Simulation summary

ScAu8Ga2 (P-1), (010) surface, 9.8 Å film by PBEsol => E_vac − E_F 4.98 eV